Computed values

formula & symmetry & method & softest optical mode frequency at q = 0 (negative if unstable) [cm-1] \\
\hline
Sn3Si2GeS12 & P1, triclinic & SevenNet-0 (machine-learned potential) & 40.61 \\
sodium copper gallium oxide NaCuGa2O4 & P-6m2, hexagonal & MACE-MPA-0 (machine-learned potential) & -120.6 \\
Ge2SSe & R-3m, rhombohedral & PBE & -104.4 \\
Zn3AlPAs2 & P-6m2, hexagonal & PET-OMAD-S (machine-learned potential) & -68.65 \\